{"compound": "trigonal Al2 Cu1 Ni3", "space_group": "P3m1, no. 156", "method": "MACE-MPA-0 (machine-learned potential)", "GH [GPa]": 56.15, "Hill-averaged Young's modulus [GPa]": 148.9, "elastic stiffness coefficient c11 [GPa]": 219.2, "elastic stiffness coefficient c12 [GPa]": 98.64, "elastic stiffness coefficient c13 [GPa]": 90.45, "elastic stiffness coefficient c33 [GPa]": 293.4}
{"compound": "orthorhombic Au1 Ga1 Se2", "space_group": "Ibam, no. 72", "method": "r²SCAN+D3(BJ)", "E_f [eV/atom]": -0.25}